cubic Rb$_2$TeCl$_6$(100)/4H SiC(11$\bar{2}$0) interface by r2SCAN+rVV10 with HSE06 band edges → hole barrier from the film into the substrate -1.66 eV, electron barrier from the substrate into the film -1.72 eV
P63mc BeO(11-20) on P3221 SiO2(01-11) by r2SCAN+rVV10 → ideal work of separation 0.907 J m⁻², shortest distance across the interface 1.48 Å, interfacial dipole -0.967 eV